First-principles data

r2SCAN + T-matrix and Boltzmann transport run on bixbyite diindium trioxide, La at the In position, In site with C2 symmetry, neutral charge state, defect concentration 1 × 10²⁰ cm⁻³ (remark: this method missed its lab check) finished: lattice thermal conductivity κL at 200 K = 18.9 W/m-K, lattice thermal conductivity κL at 400 K = 8.78 W/m-K, lattice thermal conductivity κL at 600 K = 5.97 W/m-K
rev-vdW-DF2//r2SCAN+rVV10 run on clean TiN(100) surface, reaction RuCp2 → C10H9Ru* + H* (by C-H scission, with the H going to the surface's N; RuCp2 = bis(cyclopentadienyl)ruthenium) at a full inhibitor layer of butanal (bound by butanal → C4H7O* + ½ H2; 5.6 per nm²), 1.78 nm² supercell (remark: not checked against measurements; a spectator ligand has slipped on or left its metal; the inhibitors move aside, over an unknown barrier) finished: final-state energy with products adsorbed, relative to reactants at infinite separation = 3.09 eV
PBEsol ΔSCF on r2SCAN+rVV10 geometries run on OH-terminated α-cristobalite SiO2(101) bearing 4.9 single Si–OH groups per square nanometer, Si atom (in C2H8NOSi; bonded to H, O and N, and to O of the surface) of the adsorbed product of the step O-SiH(NMe2)2* + H2O → O-SiH(NMe2)(OH)* + HNMe2 (earlier: SiH(NMe2)3 binds at O-H and loses NMe2 as HNMe2), surface coverage 0.61 nm⁻² (remark: not checked against measurements; the product may have lower forms) finished: core-level Si 2p3/2 binding-energy shift (relative to Si bonded to H and 3 N in gaseous SiH(NMe2)3) = 1.34 eV
rev-vdW-DF2//r2SCAN+rVV10 run on amorphous HfO2 with 6.7 OH per 100 Å² of surface, reaction HfCp(NMe2)3 → HfCp(NMe2)3* (between the inhibitors; HfCp(NMe2)3 = (cyclopentadienyl)tris(dimethylamido)hafnium) at a full inhibitor layer of 1,3-dimethylimidazol-2-ylidene (bound by IMe + H* → C5H9N2*; 0.8 per nm²), 1.19 nm² supercell (remark: not checked against measurements; one patch of a glass that a learned potential made; the top may be a constrained point on the way into the layer) finished: ΔE‡ relative to the separated reactants = -0.71 eV, ΔE‡ (from the adsorbed state) = 0.33 eV
r2SCAN on HSE06 geometries run on GaN (gallium mononitride), Zn at the Ga position, charge 0, spin 1/2, about Cs symmetry, nucleus: Ga with 4 N at 1.93 to 1.95 Å, 1.95 Å from the atom with the most spin (remark: the isotropic part lacks core polarization; in a test radical the isotropic part was over 25% off the all-electron value) finished: A_iso(⁶⁹Ga) = -61.6 MHz, ⁶⁹Ga anisotropic hyperfine parameter b (A∥ = a + 2b) = 1.07 MHz
G0W0 from r2SCAN + r2SCAN relaxation energies run on alpha-trisilicon tetranitride, P interstitial (remark: a lower state may be missing; an unsure finite-size correction; the host's gap may be too narrow; not converged with the cell's size; not checked against measurements) finished: (+3/+2) level relative to the valence band maximum = 0.96 eV
PBE0-D3(BJ) run on gaseous Zr(NMe2)3(SH) finished: central-atom-to-ligand Zr-N distance = 2.028 Å, central-atom-to-ligand Zr-S distance = 2.513 Å, IAO net atomic charge on the central zirconium atom = 1.29 e, Bader charge of the central Zr atom = 2.32 e
r2SCAN run on Pca2₁ Hf0.5Zr0.5O2 with 6.25% Sc on cation sites, compensated by vacancies on 1.56% of O sites, ε = 0% (biaxial), (001) film, Hf15Zr15Sc2O63 SQS supercell, uniform P reversal, oxygen moving across the cation planes via a Pbcm structure (remark: the same calculation in r2SCAN+rVV10 missed its lab check; real films switch at far lower fields) finished: intrinsic coercive field for forward switching, from the steepest slope of the energy path = 17.7 MV/cm, intrinsic Ec from the steepest slope of the path (backward) = 17.5 MV/cm
harmonic transition-state theory on RPBE//rev-vdW-DF2 run on MoSi2(10-11) surface reaction MoOI3* → MoI3* + O* (hexagonal crystal structure, Si-terminated slab) (remark: the surface itself rearranges; the saddle has no imaginary mode on a rigid slab) finished: log10 of the forward rate constant in s⁻¹ at 200 °C = 8.0, log10 of the forward rate constant in s⁻¹ at 300 °C = 8.8, log10 of the forward rate constant in s⁻¹ at 400 °C = 9.4, log10 kb (s⁻¹ per site, unit coverages) at 300 °C = 5.9
rev-vdW-DF2 run on reaction Rh(EtCp)(chd)* + O* → Rh(EtCp)* + cyclo[CH(O)CHCH2CH2CHCH]* on Rh(211), chd: 1,3-cyclohexadiene (remark: this method puts whole depositions too far uphill) finished: reaction energy with each species adsorbed separately = -0.39 eV
harmonic transition-state theory on rev-vdW-DF2 run on the reaction SiI2* → SiI* + I* on Ni/Si-terminated NiSi(010) (axes b < a < c) (remark: this method missed its lab check on barriers) finished: log10 of the forward rate constant in s⁻¹ at 200 °C = 10.7, log10 of the forward rate constant in s⁻¹ at 300 °C = 11.1, log10 of the forward rate constant in s⁻¹ at 400 °C = 11.3, log10 kb (s⁻¹ per site, unit coverages) at 300 °C = 8.6, log10 of the probability of reaction per surface impingement from the gas at 300 °C = 0.0
r2SCAN+rVV10 run on HCHO adsorbed on the clean α-Al2O3(0001) surface, molecular adsorption, coverage 0.73 nm⁻² finished: surface preparation energy (distortion to the adsorption geometry) = 1.17 eV, adsorbate deformation energy = 1.36 eV, interaction energy of the strained adsorbate and surface in the distortion/interaction analysis = -4.25 eV, nonlocal dispersion component of E_ads = -0.18 eV, adsorption-induced change in zero-point energy = 0.18 eV, highest harmonic vibrational frequency of the adsorbate = 3099 cm^-1
LDA run on t-phase HfO2 (space group P42/nmc) with 6.25 cation% Si, Hf30Si2O64 SQS supercell, one configuration, matched to the polar phase's (111) plane at +3% biaxial strain, own lowest-energy orientation (remark: not checked against measurements; the tetragonal cell is distorted, and is tetragonal only on average) finished: mean high-frequency relative permittivity = 5.00
transition-state theory on rev-vdW-DF2//r2SCAN+rVV10 run on clean Ru(0001), reaction [C2H3O2]* + Ru(chd)(CO)3 → [C2H3O2]Ru(chd)(CO)2* + CO (Ru(chd)(CO)3 = tricarbonyl(1,3-cyclohexadiene)ruthenium) at a full inhibitor layer of acetic acid (bound by AcOH → C2H3O2* + ½ H2; 7.6 per nm²), cell footprint 1.57 nm², gas pressure set to 10 Pa (remark: not checked against measurements; an unconfirmed saddle; with estimated vibrations) finished: Arrhenius activation energy for reaction from the adsorbed state (250 °C) = 2.26 eV, log10 of the rate constant from the adsorbed state in s⁻¹ at 250 °C = -11.5, log10 of the back-reaction rate constant in s⁻¹ at 250 °C = 7.2, log10 of the reactive uptake coefficient at 250 °C = -27.0
HISS run on diamond-cubic Ge in Fd-3m, Cu on Ge's site, net spin 1 μB at charge 0 and 2 μB at charge -1 (remark: the spin is unsure; this method missed its lab check) finished: (0/−1) level relative to the valence band maximum = 0.15 eV, (0/−1) level's depth below the conduction band minimum = 0.91 eV; vs lab value: Ge (Fd-3m): defect level above the valence band 0.04 eV (for Cu, acceptor, first hole), defect level below the conduction band 0.26 eV (for Cu, acceptor)
r2SCAN+rVV10 run on SiMeCl3 adsorbed on bare Co(0001), coverage 1.19 per nm², intact (remark: at best metastable, as a reacted form is lower in r2SCAN+rVV10) finished: shortest bond from adsorbate Cl to surface Co = 2.87 Å, maximum adsorption-induced Si–Cl bond length change = 0.017 Å, maximum adsorption-induced Si–C bond length change = -0.007 Å, maximum adsorption-induced C–H bond length change = 0.005 Å